DFT results

## CdBe4S2Se3 [Imm2], -1.5% uniaxial strain along [010]
PET-OMat-S (machine-learned potential) results
average volume per atom: 18 Å³ per atom

## InGa3P2Sb2 [P-4m2], -3% biaxial strain in the (001) plane, other dimensions held
DFT (PBEsol) results
softest optical mode frequency at q = 0 (negative if unstable): 38.91 1/cm

## GaAl3SbAs3 [P3m1]
r2SCAN meta-GGA results
calculated smallest direct gap: 0.379 eV

## LaPt4Zn [P-6m2]
DFT (PBEsol) results
average volume per atom: 18 Å³ per atom